Ga1 Mo1 O6 V2 (space group No. 146) was studied in r2SCAN meta-GGA, where its volumetric mass density equals 5.86 g/cm³ and its atomisation energy per atom equals 5.73 eV atom⁻¹.
O2 Te1 Y2 (space group No. 164) was studied in r2SCAN meta-GGA, where its formation energy from the elements equals -3.17 eV atom⁻¹.